Ga$_2$Al$_3$PSb$_2$As$_2$ (space group C2, #5); LDA (remark: doubtful: it includes the strain energy of another functional's geometry); formation energy referenced to the Imm2 phases of Ga$_2$Al$_3$PAs$_4$ and Ga$_2$Al$_3$PSb$_4$: 8.983 meV atom⁻¹
Ga$_4$Al$_6$P$_2$Sb$_3$As$_5$ (space group C2, #5); HSE03 (remark: doubtful: it includes the strain energy of another functional's geometry); formation energy referenced to the Imm2 phases of Ga$_2$Al$_3$PAs$_4$ and Ga$_2$Al$_3$PSb$_4$: 17.88 meV atom⁻¹